Calculated properties

- orthorhombic Ga3GeSr2Zn4 [C222], neutral Zn vacancy (site 2 of 3), relative to the pure elements, supercell of 30 atoms: mBEEF (remark: doubtful: it includes the strain energy of another functional's geometry) formation energy 1.38 eV
- orthorhombic PdSr3 [Cmcm], Sr-site Ba (14-fold site), 1/18 substitution: PBEsol substitution energy 0.05 eV